Calculated properties

## AlBe3ScC3 [R3m]
DFT-r2SCAN results
energy of formation: -0.40 eV/atom

## PdMg3 [P63/mmc]
DFT-PBE results
energy of formation: -0.40 eV/atom

## Rh(111), 135 °C, 100 Pa
PBE results
lowest exchange energy with the second layer: 0.00 eV
barrier of O + H: 1.09 eV
log10 of the cleaning time in seconds: -0.36

## RhTaTe2 [P3m1]
DFT-r2SCAN results
energy of the cheapest swap of two unlike atoms: 4.62 eV

## LuI2 [P-3m1], compare: mixture
BEEF-vdW results
formation energy in BEEF-vdW: -1.015 eV per atom
spread of the formation energy over BEEF-vdW's ensemble: 0.080 eV per atom
spread of the energy above the mixture of its competing phases: 54 meV per atom
share of the ensemble in which it lies below the mixture of its competing phases: 0.0 %

## Ni7La3B2(0001) surface [R-3m]
PET-MAD results
transition-state energy for splitting N2 by a learned potential, which relaxed the structures: -0.17 eV
adsorption energy of whole N2 by a learned potential, which relaxed the structures: -1.29 eV
energy of N2's fragments side by side by a learned potential, which relaxed the structures: -0.56 eV

## HfO2: the (−111) surface of monoclinic HfO2 with 2 F and 1 H added, structure 1a8cdc
PBEsol results
energy from the start: -0.26 eV

## NiMgY [P-62m]
DFT-r2SCAN results
net moment: 0.00 μB/atom

## CaLiN [Pnma], element: Li, temperature: 600, vacancies: 2
PET-MAD, by classical dynamics results
remark: perhaps an upper limit
log10 of Li's tracer diffusion coefficient (or its upper limit) at 600 K with 2% of its sites empty, in dynamics under a universal potential: -5.67 cm²/s

## WS2, doped with 10^20.5 cm⁻³ Nb, grown at 1100 °C with anion share 0.8
HSE06 defect energies with mass action results
log10 of the holes per cm³: 20.50
log10 of the solubility per cm³: 20.66
supersaturation: -0.111 eV

## PtBa2 [P63/mmc]
DFT-PBE results
density: 7.49 g/cm³
cohesive energy: 3.50 eV/atom
states at Fermi level: 0.88 per eV per atom

## B2 iron rhodium [Pm-3m]
r2SCAN+rVV10 results
net moment: 2.21 μB/atom
experiment: saturation moment per atom 1.85 μB (CsCl-type, polycrystal, 52.0 at.% Rh; high-temperature ferromagnetic phase, extrapolated to 0 K, magnetization)

## rutile-type silicon dioxide(100) surface
band alignment in G0W0 (on r2SCAN's bands) results
ionisation energy by G0W0: 10.73 eV
electron affinity by G0W0 at the most stable face: 1.50 eV
experiment: SiO2 (amorphous): ionisation energy 9.4 eV, electron affinity 0.9 eV (300 K, approximate)

## Ca2NCl [R-3m]
DFT-r2SCAN results
net moment: 0.00 μB/atom

## CuAc2Si2 [Cmcm]
DFT-r2SCAN results
density: 7.49 g/cm³
cohesive energy: 4.67 eV/atom
states at Fermi level: 0.538 per eV per atom

## CsBa4Pt5 [Cmcm]
DFT-PBE results
volume: 32.2 Å³/atom